crystal	symmetry	method	compression modulus [GPa]
LaPdSn$_{4}$	Cmcm, orthorhombic	PET-OMAD-S (machine-learned potential)	68
Pd$_{3}$Se$_{2}$	Cmcm, orthorhombic	PET-OMat-S (machine-learned potential)	113
Ti$_{2}$MnFe	Pm$\bar{3}$m, cubic	PET-OMat-S (machine-learned potential)	175
Ba$_{3}$Zn$_{6}$Al$_{3}$SiGe$_{2}$	C2, monoclinic	PET-OMat-S (machine-learned potential)	49
AlRhCu$_{2}$Ni$_{2}$	Imm2, orthorhombic	PET-OMat-S (machine-learned potential)	169
La$_{2}$S$_{2}$HF	P$\bar{6}$m2, hexagonal	PET-MAD-S 1.6+D3(BJ) (machine-learned potential)	83
AgIn$_{5}$	I4/mcm, tetragonal	DFT-PBEsol	51
SrCaNI	R3m	DFT-HSE06	49